{"formula": "Ge2 In1 O7 Y1", "sg": "#5", "xc": "r2SCAN+rVV10+SOC", "theoretical VBM–CBM gap [eV]": 3.65}